When Nb$_{4}$Mo$_{2}$SiGe$_{3}$ [#38] is calculated with r2SCAN, the shear sound speed (polycrystalline) is 3.621 km/s and the Debye temperature from elastic wave velocities is 476.1 K.

We ran HSE06 on a neutral H interstitial in Ti3VGe4Si4 [C2] (36-atom cell) and found that its density of states within about 0.4 eV of the Fermi energy is 0.241 states/eV per atom.

When MnI$_{2}$O$_{6}$ [#4] is calculated with PBEsol+DMFT (remark: not the ground state), the largest persistent d-electron local moment in the paramagnet is 4.819 μ_B and the max. d-shell μ$_{inst}$ is 4.838 μ_B.

We ran RS-DDH on an As$_{\mathrm{S}}$ center (next to 3 Ba, 1 Ca and 2 Sr) in Ba$_{2}$SrCaS$_{4}$ [#10] (1 in every 16 substituted) and found that its total magnetic moment per cell is 1 μ_B.